Simulation summary

YGaN2 (yttrium gallium nitride) (R-3m, #166), fixed ScGaN2 cell | HSE | calculated smallest direct gap: 3.555 eV
Sc2TaNbO8 (P2), -0.75% uniaxial strain along [001] | SevenNet-0 (machine-learned potential) | energy relative to the unstrained cell: 0.407 meV/atom | uniaxial stress, positive in tension: -1.434 GPa
ZnCdNCl (P3m1, #156) | PET-OMat-S+D3(BJ) (machine-learned potential) | volume: 20.0 Å³ per atom
InGaY2N4 (P-42m) | SevenNet-l3i5+D3(BJ) (machine-learned potential) | shear modulus (Hill average): 33.83 GPa | Young's modulus (Hill average): 93.60 GPa | elastic constant C11: 164.6 GPa | elastic constant C12: 117.9 GPa | elastic constant C13: 120.4 GPa | elastic constant C33: 157.2 GPa
InGaAs2 (indium gallium arsenide) (P3m1, #156) | GGA-PBE | lattice constant a: 4.210 Å | lattice constant c: 6.954 Å | density: 5.201 g/cm³ | mean distance to the nearest neighbour: 2.543 Å | shortest distance from Ga to another atom: 2.496 Å
MoP (molybdenum phosphide) (Fm-3m, #225) | GGA-PBEsol | formation energy: -0.07 eV per atom
intermetallic TiAl2 (Fm-3m, #225), fixed PtAl2 cell | r²SCAN (remark: without LO-TO splitting) | highest zone-center phonon: 398 cm⁻¹
Rb2PdC2 (rubidium palladium carbide) (P-3m1, #164), fixed K2PdC2 cell | LDA | hole mass (harmonic mean over directions): 0.558 m_e
Ca2Nb2O7 (calcium niobium oxide) (Cmc2_1, #36) | SevenNet-l3i5 (machine-learned potential) | bulk modulus: 100 GPa
Mn12Ni9Tl2P6 (Fm-3m) | GGA-PBE | formation energy: -0.20 eV per atom
GaIn2PAs2 (P3m1, #156), ε = +3% along [0001], all other strain components zero | GGA-PBEsol | mean distance to the nearest neighbour: 2.539 Å | shortest distance from In to its first shell of neighbours: 2.566 Å | longest distance from In to its first shell of neighbours: 2.694 Å
Sr2OF2 (Cmmm, #65) | SevenNet-0+D3(BJ) (machine-learned potential) | lowest optical phonon at the zone centre (negative if imaginary): -62.99 cm⁻¹
CdAs (cadmium arsenide) (Fm-3m, #225) | r²SCAN | density of states within about 0.2 eV of the Fermi level: 0.540 states/eV per atom | mean Fermi velocity: 8.995 10⁵ m/s | energy relative to the Pbca structure: 222.4 meV/atom
rutile TiO2 | PET-MAD-S 1.6 (machine-learned potential) | shear modulus (Hill average): 117.9 GPa | Young's modulus (Hill average): 299.3 GPa | energy relative to the C2/c structure: -117.8 meV/atom | Poisson's ratio (Hill average): 0.270; vs experimental value: shear modulus 110 GPa (rutile, 298 K), Young's modulus 283 GPa (rutile, ceramic), Poisson's ratio 0.27 (rutile, ceramic, fully dense)
CsRbFe2F8 (P4/nmm) | PBE+U | formation energy: -2.86 eV per atom
SnP (tin phosphide) (P-3m1, #164) | GGA-PBEsol | volume: 24.7 Å³ per atom